Computed values

Compound & Space group & Method & Result \\
\hline
CrPd$_4$ & I4/m & r²SCAN & calculated band gap 0.00 eV \\
PaCoP & P$\bar{3}$m1 & r²SCAN & mean Bader charge (Pa) 1.68 e; mean Bader charge (Co) -0.50 e; mean Bader charge (P) -1.18 e \\
Y$_2$MgP & R$\bar{3}$m & r2SCAN+rVV10 & electrons per atom (filled shells, Y 4d) 2.2; band centre from the Fermi level (filled shells, Y 4d) -1.80 eV; electrons per atom (filled shells, P 3p) 3.9; band centre from the Fermi level (filled shells, P 3p) -2.93 eV \\
La$_4$CoSn & C2/m & r²SCAN & plasma frequency 1.77 eV; rms Fermi velocity 2.31 ×10⁵ m/s; resistivity times mean free path 38.9 ×10⁻¹⁶ Ω m²; lowest plasma frequency 1.49 eV; highest plasma frequency 2.13 eV; resistivity times mean free path along best axis 27.2 ×10⁻¹⁶ Ω m² \\
MnTiO3 & P-1 & r2SCAN+U & distance to the next valence band of its spin 0.06 eV \\
Mn$_3$Co$_4$Al & I4/mmm & r²SCAN & absorption of a small sphere in water (400 to 700 nm) 8.0 μm²/μm³; absorption of a small sphere in water (700 to 1350 nm) 7.9 μm²/μm³ \\
Rb3TiBr7 & Cm & r2SCAN+rVV10 & mean Bader basin volume (Rb) 29.4 Å³; mean Bader basin volume (Ti) 9.2 Å³; mean Bader basin volume (Br) 38.9 Å³ \\
La$_2$PtAu$_3$Ga$_4$ & P$\bar{4}$m2 & r²SCAN & bulk modulus 106 GPa \\
germanium(IV) sulfate (Ge(SO$_4$)$_2$) & R3 & r²SCAN & calculated band gap 3.78 eV \\
BaGaSnH & P3m1 & r²SCAN & electron mass (in the ab plane) 0.036 m_e; electron mass (along c) 0.38 m_e \\
Pt$_3$TeO$_8$ & P6$_3$mc & r²SCAN & elastic constant (C11) 216 GPa; elastic constant (C12) 167 GPa; elastic constant (C13) 66.2 GPa; elastic constant (C33) 53.6 GPa; elastic constant (C44) 40.2 GPa \\
SrLaPt$_2$ & P4/mmm & r²SCAN & field gradient Vzz (Sr) 0.02 ×10²¹ V/m²; field gradient Vzz (La) 3.31 ×10²¹ V/m²; field gradient's asymmetry (La) 0.00; quadrupole coupling size (La) 16.5 MHz; highest NQR line (La) 3.53 MHz \\
calcium zirconium borate (CaZr(BO$_3$)$_2$) & R$\bar{3}$ & HSE06 & calculated least direct gap 6.29 eV; calculated band gap with spin-orbit coupling 6.29 eV \\
Ho$_5$Mg$_{24}$ & I$\bar{4}$3m & r²SCAN & unscreened plasma energy of free electrons 2.78 eV; lowest plasmon 11.31 eV; plasmonic quality −ε1/ε2 at 633 nm 1.1; sunlight absorbed by an opaque piece 26 %; daylight through a 10 nm film 26 %; mean interband ε2 from 800 to 2500 nm 57 \\
Na$_3$Mg$_2$TaO$_6$ & C2/m & r²SCAN & electrons per atom (filled shells, Ta 5d) 2.4; band centre from the valence band top (filled shells, Ta 5d) -3.27 eV; electrons per atom (filled shells, O 2p) 5.2; band centre from the valence band top (filled shells, O 2p) -1.61 eV \\
Nb₂GdK₂RbO₈ & P3̄m1 & r²SCAN & energy above hull 17 meV/atom; cohesive energy 5.82 eV/atom; density 4.14 g/cm³ \\